| crystal | symmetry | case | functional | result |
|---|---|---|---|---|
| Mg2CdZnO4 | R-3m | at 15 GPa | DFT (PBEsol) | atomic volume 9.6 Å³/atom |
| ordered Sr₀.₅Ca₀.₅O | No. 166 | biaxial ε∥ = -4.5%, (112̄0) plane | PET-OMat-S (machine-learned potential) | atomic volume 14.9 Å³/atom |
| Ca₅Au₂O₈ | No. 139 | - | HSE12s | calculated energy gap 3.26 eV |
| ordered CuInSe₀.₅S₀.₅Te | No. 5 | - | HISS | calculated energy gap 1.36 eV |
| NiAuIn₂ | No. 160 | using the NiAuAg₂ cell parameters | DFT (r2SCAN) | lowest zone-center optical phonon frequency (negative if imaginary) 38.97 cm⁻¹ |
| ordered In₀.₄Ga₀.₄Al₀.₂As | No. 119 | - | sX-LDA | calculated min. direct gap 0.772 eV |
| RbTlPb₂Cl₆ | No. 146 | - | AM05 | harmonic mean of the directional hole effective masses 0.402 m_e |
| Cu₃Ni | No. 25 | - | DFT (PBEsol) | λe-ph 0.116; mean free path of electrons at room temperature 23.80 nm |